When MoO2Br2 adsorbed on a full inhibitor layer of (dimethylamino)trimethylsilane (bound by SiMe3(NMe2) + H* → SiC3H9* + C2H7N; 2.8 per nm²), less one molecule per cell, on amorphous SiO2 with 4.1 OH per nm² (1.45 nm² cell) is calculated with transition-state theory on HSE06-D3(BJ)//r²SCAN+rVV10 (remark: not checked against measurements; one patch of a glass that a learned potential made; the slab has a lower form; with estimated vibrations), the log10 of the rate coefficient for molecular desorption in s⁻¹ at 250 °C is 11.4 and the log10 of the rate coefficient for molecular desorption in s⁻¹ at 400 °C is 12.7.